crystal	space group	method	result
AlGaZnZr	#47	DFT (r2SCAN)	Ga 4p orbital occupancy per atom 2.4; band center ε_4p − E<sub>F</sub> of occupied Ga states -3.63 eV; Al 3p orbital occupancy per atom 2.3; band center ε_3p − E<sub>F</sub> of occupied Al states -3.79 eV
K<sub>4</sub>P<sub>21</sub>I	#63	r2SCAN+rVV10 shifted to the HSE06 gap	n(0) 2.51; electronic contribution to the dielectric constant 6.30; real refractive index (589 nm) 2.73; birefringence in the long-wavelength limit 0.224; Δn at 589 nm 0.279; threshold energy for direct absorption of 1 per micrometer 2.44 eV
Au<sub>2</sub>La<sub>3</sub>Ge<sub>2</sub>	#12	DFT (r2SCAN)	volume per atom 26.4 Å3/atom
UCs<sub>2</sub>Se<sub>3</sub>	#12	hybrid DFT (HSE06)	calculated VBM–CBM gap 2.34 eV
Pd2PtZn4	Cmmm	DFT (r2SCAN)	Pd 4d orbital occupancy per atom 9.6; band center ε_4d − E<sub>F</sub> of occupied Pd states -3.45 eV; Pt 5d orbital occupancy per atom 9.4; band center ε_5d − E<sub>F</sub> of occupied Pt states -3.34 eV; Zn 3d orbital occupancy per atom 10; band center ε_3d − E<sub>F</sub> of occupied Zn states -7.41 eV
SnAg<sub>2</sub>BaGe	#107	DFT (r2SCAN)	zz component of the Sn electric-field-gradient tensor in its principal axis system 6.47 ×10²¹ V/m²; η<sub>Q</sub>(Sn) 0.00; zz component of the Ge electric-field-gradient tensor in its principal axis system 6.50 ×10²¹ V/m²; η<sub>Q</sub>(Ge) 0.00; absolute value of eQV_zz/h at the germanium nucleus 30.8 MHz; highest Ge NQR frequency 5.14 MHz
C3H12BiCl3N6S3	Cc	r2SCAN shifted to the HSE06 gap+SOC	n(0) 1.96; electronic contribution to the dielectric constant 3.84; real refractive index (589 nm) 2.06; birefringence in the long-wavelength limit 0.072; Δn at 589 nm 0.089; Abbe coefficient 11
BaNa<sub>2</sub>GeTe<sub>4</sub>	#121	r2SCAN+rVV10 shifted to the HSE06 gap	calculated absorption onset energy minus bandgap 1.12 eV; threshold energy for direct absorption of 10 per micrometer 2.47 eV; direct contribution to the absorption coefficient at 589 nm 2.0 per μm; ideal solar cell efficiency η (thickness L = 0.5 μm, direct absorption) 9.2 %
Zn<sub>3</sub>Sc<sub>4</sub>Ge	#166	DFT (r2SCAN)	real part of the dielectric function at 633 nm 1.4; absorptive part ε<sub>2</sub> of the complex permittivity for 633 nm light 20
GaGeTe3	Cmc21	r2SCAN+rVV10	interband contribution to ε<sub>2</sub> at 0.5 eV 13; interband contribution to ε<sub>2</sub> at 0.75 eV 11; interband contribution to ε<sub>2</sub> at 1 eV 11; interband contribution to ε<sub>2</sub> at 1.25 eV 9.8; interband contribution to ε<sub>2</sub> at 1.5 eV 6.4; interband contribution to ε<sub>2</sub> at 2 eV 8.2
Pt<sub>2</sub>Sc<sub>3</sub>Y	#26	DFT (r2SCAN)	interband contribution to ε<sub>2</sub> at 0.5 eV 69; interband contribution to ε<sub>2</sub> at 0.75 eV 34; interband contribution to ε<sub>2</sub> at 1 eV 19; interband contribution to ε<sub>2</sub> at 1.25 eV 17; interband contribution to ε<sub>2</sub> at 1.5 eV 20; interband contribution to ε<sub>2</sub> at 2 eV 17
Np<sub>2</sub>BiTl<sub>3</sub>O<sub>9</sub>	#164	DFT (r2SCAN)	conduction-band effective mass parallel to the ab plane 3.6 m₀; electron effective mass along c 4.4 m₀
TlBa2NpF8	I-4m2	DFT (r2SCAN)	electron effective mass m<sub>n</sub>* (density of states) 5.4 m₀; N<sub>C</sub> (300 K) 3.1e+20 per cm³; gap to the next-higher conduction band in the same spin channel 0.04 eV; valence-band density-of-states effective mass 24 m₀; 300 K effective density of valence-band states N<sub>V</sub> 2.9e+21 per cm³; separation of the two highest valence bands in the VBM spin channel 0.03 eV
Pd<sub>3</sub>ScBa<sub>2</sub>Sb<sub>4</sub>	#115	r2SCAN+rVV10	absorption cross section per particle volume (C<sub>abs</sub>/V) for a small sphere immersed in water, 400 to 700 nm 16 μm²/μm³; absorption cross section per particle volume (C<sub>abs</sub>/V) for a small sphere immersed in water, 700 to 1350 nm 9.7 μm²/μm³
CrMn2Ir	P4/mmm	DFT (r2SCAN)	absorption cross section per particle volume (C<sub>abs</sub>/V) for a small sphere immersed in water, 400 to 700 nm 11 μm²/μm³; absorption cross section per particle volume (C<sub>abs</sub>/V) for a small sphere immersed in water, 700 to 1350 nm 4.6 μm²/μm³
InPd<sub>2</sub>Mg<sub>2</sub>	#127	DFT (r2SCAN)	real part of the dielectric function at 633 nm -15; absorptive part ε<sub>2</sub> of the complex permittivity for 633 nm light 11
BaRe<sub>2</sub>O<sub>8</sub>·H<sub>2</sub>O	#2	r2SCAN shifted to the HSE06 gap	threshold energy for direct absorption of 1 per micrometer 5.66 eV; calculated absorption onset energy minus bandgap 0.05 eV; threshold energy for direct absorption of 10 per micrometer 5.79 eV; direct contribution to the absorption coefficient at 589 nm 0.00 per μm; ideal solar cell efficiency η (thickness L = 0.5 μm, direct absorption) 0.0 %
Cu<sub>3</sub>Mg<sub>2</sub>Y	#194	DFT (r2SCAN)	volume per atom 17.6 Å3/atom
Y4P2Se	R-3m	r2SCAN+rVV10	volume per atom 25.2 Å3/atom
FePt3Cu2	Cmmm	DFT (r2SCAN)	average volume of iron atoms by Bader partitioning 9.4 Å^3; average volume of platinum atoms by Bader partitioning 17.3 Å^3; average volume of copper atoms by Bader partitioning 10.2 Å^3
Mn<sub>4</sub>ZrMg	#216	DFT (r2SCAN)	average partial charge on magnesium by Bader partitioning 1.53 e; average partial charge on zirconium by Bader partitioning 1.07 e; average partial charge on manganese by Bader partitioning -0.65 e
Cs<sub>5</sub>S<sub>2</sub>I	#140	r2SCAN+rVV10	ΔE<sub>f</sub> -1.38 eV per atom
CuSr<sub>2</sub>Si<sub>3</sub>	#69	DFT (r2SCAN)	resistivity–mean free path product along the worst axis 140 ×10⁻¹⁶ Ω m²
Ni<sub>5</sub>SrGe<sub>2</sub>	#71	DFT (r2SCAN)	ΔE<sub>f</sub> -0.25 eV per atom